DFT results

crystal & symmetry & case & theory & median mean free path of heat carriers [nm] & median velocity of the phonons responsible for heat conduction [km s⁻¹] & median phonon scattering time for heat-carrying modes [ps] \\
\hline
tetragonal CoTa$_2$O$_6$ (cobalt tantalate) & P4$_2$/mnm & calculated at 300 K & r2SCAN+U & 18 & 2.8 & 5.8 \\
monoclinic Cr$_3$AgO$_8$ & C2/m & calculated at 600 K & r2SCAN+U & 1.9 & 2.3 & 1.0 \\
CuSbS3 & R-3 & at 300 K & r2SCAN+rVV10 & 120 & 3.1 & 37 \\
orthorhombic BeZnTe$_2$ & Pmn2$_1$ & calculated at 600 K & r2SCAN+rVV10 & 130 & 2.2 & 53 \\